We ran MACE-MPA-0 (machine-learned potential) on the lanthanum silver titanium oxide LaAgTi₂O₆ (space group P4/mmm) and found that its ΔHf is -2.87 eV per atom.

We ran LDA on BaSrTi2O6 (space group P4/mmm) (remark: doubtful: it includes the strain energy of another functional's geometry) and found that its ΔHf is -3.48 eV per atom.

When Bi2Te3 (space group R-3m) (+2.4% biaxial strain in the (0001) plane, other dimensions held) is calculated with PBE+D3(BJ), the strain energy is 10.60 meV/atom and the mean in-plane stress σ∥ (positive = tensile) is 1.995 GPa.

When Sr6CN2Te (space group P4/mmm) (at 6 GPa) is calculated with HSE06@PBE, the computed Eg is 0.81 eV.

We ran PET-OMat-S (machine-learned potential) on the hafnium zirconium oxide HfZrO₄ (space group P4̄m2) (strained +4.5% in shear between [001] and [110]) and found that its strain energy is 1.099 meV/atom and its shear stress is 0.687 GPa.

We ran LDA on the tantalum niobium nitride TaNb₅N₆ (space group Cm) and found that its near-Fermi-level density of states (DOS, window half-width ≈ 0.4 eV) is 0.211 states/eV per atom.

When the hafnium zirconium tin sulfide HfZr₂SnS₈ (space group I4̄) (external pressure of 2 GPa) is calculated with PBEsol, the me* is 0.50 m₀.

When Pb₃ZrHfSnO₉ (space group Pm) (uniaxially strained by +1% along [100]) is calculated with PBEsol, the computed Eg is 2.70 eV.